O-site H (H_O) in a low-density amorphous InGaZnO₄ model (4.75 g/cm³), Ga–H configuration (1.57 Å), 2.73 Å between H and the closest O, charge state q = +1 by r2SCAN (remark: a learned potential made the glass; this method's wavenumbers just missed their lab check) => highest harmonic vibrational frequency of H 1883 1/cm, H Bader charge -0.40 e
substitutional H on an O site in amorphous indium zinc oxide (In/Zn = 1/3), q = -1, d(H–Zn) = 1.62 Å, 1.66 Å, d_min(H···O) = 2.45 Å by r2SCAN (remark: a learned potential made the glass; this method's wavenumbers just missed their lab check) => highest harmonic vibrational frequency of H 1668 1/cm, H Bader charge -0.42 e